DFT-r2SCAN predicts that an O atom (neighbours Ga at 1.81 Å (which has 4 O), Ga at 1.82 Å (4 O); 3.42 Å from the defect) at an O vacancy with one H 2.1 Å away (charge -1; as H on metal; the missing O was bonded to 1 In, 1 Ga and 1 Zn; the metals nearest to the vacant site are Zn at 1.5 Å, Ga at 1.6 Å, In at 2.4 Å, Ga at 3.1 Å and Zn at 3.3 Å) in amorphous In-Ga-Zn oxide (In:Ga:Zn = 1:3:2) (remark: not checked against measurements; a learned potential made the glass; the structure isn't a minimum in HSE06; metals trap two of the electrons, and in HSE06 such forms are almost never as stable as charge +1; without the cell's charged background, about 0.2 eV higher per unit of positive charge; with the core hole its sign may differ) has an initial-state O 1s binding-energy shift (relative to its element's mean in the defect-free film) of -0.78 eV and an initial-state O 1s binding-energy shift (relative to the same atom without the defect) of -0.35 eV. DFT-r2SCAN gives an O atom (bonded to 1 In, 2 Ga and 1 Zn; 3.81 Å from the defect) at interstitial H (charge -1; as a hydroxyl; nearest metals Ga at 2.3 Å, Ga at 2.4 Å, Ga at 2.6 Å, Ga at 2.7 Å and Ga at 2.8 Å) in a-InGaZnO (In:Ga:Zn = 1:4:1) (remark: not checked against measurements; a learned potential made the glass; metals trap two of the electrons, and in HSE06 such forms are almost never as stable as charge +1; includes a lasting rearrangement of the glass; without the cell's charged background, about 0.2 eV higher per unit of positive charge; with the core hole its sign may differ) an initial-state O 1s binding-energy shift (relative to its element's mean in the defect-free film) of 0.18 eV and an initial-state O 1s binding-energy shift (relative to the same atom without the defect) of 0.07 eV.